First-principles data

Formula  Case  Functional  Remark  Shortest adsorbate–surface B–N distance [angstrom]
BMe3 adsorbed on bare cubic TaN(100), distorted  adsorbed as the whole molecule, 0.65 per square nanometre  vdW-DF2  the thin slab distorts; the surface is metastable, as it has a lower form  1.67